Q: What does rev-vdW-DF2 give for trigonal TiPt$_{2}$S$_{3}$Se$_{3}$ in P3m1, no. 156 (biaxial ε$_{∥}$ = -4.5%, (0001) plane)?
A: The density of states within about 0.2 eV of the Fermi level is 0.122 states/eV per atom.

Task: estimate the WC result for hexagonal Pt$_{5}$Rh in P-62m, no. 189 (remark: doubtful).
Answer: density of states within about 0.2 eV of the Fermi level 1.993 states/eV per atom

Q: What does LDA (VWN) give for anti-rutile dititanium nitride?
A: The density of states within about 0.2 eV of the Fermi level is 0.495 states/eV per atom.

Task: estimate the r2SCAN meta-GGA result for tetragonal Sc$_{2}$Ag$_{3}$ in I4/mmm, no. 139 (at 7.5 GPa).
Answer: density of states within about 0.2 eV of the Fermi level 0.587 states/eV per atom

Q: What does HLE17 give for CaZrPd2 in P4/mmm (remark: doubtful)?
A: The density of states within about 0.2 eV of the Fermi level is 0.742 states/eV per atom and the mean Fermi velocity is 3.470 10⁵ m/s.

Task: estimate the DFT (PBEsol) result for hexagonal ordered CaCuSi$_{0.5}$Ge$_{0.5}$ in P-6m2, no. 187 (in the Ca$_{2}$Zn$_{2}$SiGe lattice).
Answer: density of states within about 0.2 eV of the Fermi level 0.782 states/eV per atom

Q: What does DFT (PBEsol) give for monoclinic Zn$_{3}$Al in C2/m, no. 12 (biaxial ε$_{∥}$ = -1%, (010) plane)?
A: The density of states within about 0.2 eV of the Fermi level is 0.278 states/eV per atom and the mean Fermi velocity is 13.47 10⁵ m/s.

Task: estimate the r2SCAN meta-GGA result for tetragonal ZnTiGa$_{2}$ in P4/mmm, no. 123.
Answer: density of states within about 0.2 eV of the Fermi level 0.257 states/eV per atom and mean Fermi velocity 7.382 10⁵ m/s

Task: estimate the revTPSS result for cubic ScNi$_{4}$Cu in F-43m, no. 216.
Answer: density of states within about 0.2 eV of the Fermi level 1.038 states/eV per atom

Task: estimate the DFT-LDA result for TaPt6Sn in P4/mmm.
Answer: density of states within about 0.2 eV of the Fermi level 0.557 states/eV per atom

Task: estimate the HSE06 hybrid DFT result for ZrNbN2 in P4/mmm (+2.25% shear strain between [110] and [001]).
Answer: density of states within about 0.2 eV of the Fermi level 0.368 states/eV per atom, mean Fermi velocity 9.610 10⁵ m/s, energy relative to the unstrained cell 2.339 meV/atom and shear stress 2.964 GPa

Task: estimate the r2SCAN meta-GGA result for tetragonal MnAg$_{2}$AuS$_{4}$ in I-42m, no. 121.
Answer: density of states within about 0.2 eV of the Fermi level 0.490 states/eV per atom, spin polarisation near the Fermi level 51.72 % and largest spin moment on one atom 3.057 μB